Calculated properties

Q: What does HISS give for ordered Cd$_{0.5}$Zn$_{0.5}$O [Pna2$_{1}$, orthorhombic]?
A: The calculated direct band gap is 2.438 eV.

Task: estimate the sX-LDA result for BaClO$_{2}$Sb [Cmcm, orthorhombic].
Answer: calculated direct band gap 3.535 eV

Q: What does r²SCAN give for a sheet of MoO2Cl2 [Cc] (1 layer)?
A: The calculated direct band gap is 2.597 eV.

Task: estimate the optB88-vdW result for monoclinic BaAgBiS3 (barium silver bismuth sulfide) [P2_1/m, #11].
Answer: calculated direct band gap 1.039 eV

Q: What does LDA give for the (11-20) ordered Cs$_{0.8}$K$_{0.2}$H surface [R-3m, rhombohedral] (6.5 Å thick layer)?
A: The calculated direct band gap is 1.633 eV.

Q: What does r²SCAN give for the (010) double perovskite AlCa$_{2}$O$_{6}$Ta surface (10.8 Å thick layer)?
A: The calculated direct band gap is 3.915 eV.

Q: What does TASK give for InGa2Sb3 [Cmc21]?
A: The calculated direct band gap is 0.439 eV.

Q: What does r²SCAN give for the (11-20) GeLaSeY surface [R3m, rhombohedral] (8.4 Å thick layer) (remark: doubtful: the gap is so narrow that the bands may be crossed or inverted)?
A: The calculated direct band gap is 0.215 eV.

Q: What does vdW-DF2 give for Li2ZnGeO4 [Pmn21]?
A: The calculated direct band gap is 3.250 eV.

Q: What does HSE06 give for the (100) surface of Cd5STe4 [I-4m2] (4.5 Å film)?
A: The calculated direct band gap is 2.406 eV.

Q: What does HSE06 give for the (110) surface of Cu2HgSiSe2Te2 [Fmm2] (5.9 Å film)?
A: The calculated direct band gap is 0.849 eV.

Q: What does LDA give for the (110) BeSb$_{2}$Si surface [I-42d, tetragonal] (10.2 Å thick layer)?
A: The calculated direct band gap is 0.578 eV.

Task: estimate the HSEsol result for the (010) ordered PbS$_{0.2}$Se$_{0.4}$Te$_{0.4}$ surface [C2/m, monoclinic] (8.8 Å thick layer).
Answer: calculated direct band gap 1.638 eV

Q: What does optB88-vdW give for AlNaSe$_{2}$ [C2/m, monoclinic]?
A: The calculated direct band gap is 2.564 eV.

Q: What does r²SCAN give for the (100) AgAuCl$_{6}$Fr$_{2}$ surface [I4/mmm, tetragonal] (10.9 Å thick layer)?
A: The calculated direct band gap is 1.189 eV.

Q: What does HSE03 give for β-BaF$_{6}$Zr?
A: The calculated direct band gap is 8.555 eV.